DFT results

rocksalt ZnO with 1 Zn replaced by Be in a supercell of 16 formula units (stress-free) was studied in r²SCAN+rVV10 (remark: not checked against measurements), where its energy relative to 0.937 wurtzite ZnO + 0.063 wurtzite BeO equals 242.1 meV per formula unit.